## orthorhombic InGa3Ge2S2 in P2221
r2SCAN results
donor level depth EC − ED (hydrogenic model): 3.8 meV
hydrogenic donor radius: 116.7 Å
effective static dielectric constant seen by a point charge: 16.2